Simulation summary

With PBE, we obtain for Al3P2As (space group P3m1) (-0.5% uniaxial strain along [0001]) a strain energy of 0.236 meV per atom and a tension-positive uniaxial stress of -0.715 GPa. With HSE06, we obtain for Bi2O2Se (space group I4/mmm) (+1.5% shear strain between [100] and [001]) a theoretical E_gap of 1.00 eV. With HSE06@PBE, we obtain for an ultrathin sheet of Br1 Li1 (in-plane ε_xx = ε_yy = +0.8%) a VBM depth below vacuum of 8.12 eV. With r2SCAN+D3(BJ), we obtain for S8 Ta1 W3 (space group No. 25) a V/N of 18.3 Å³/atom.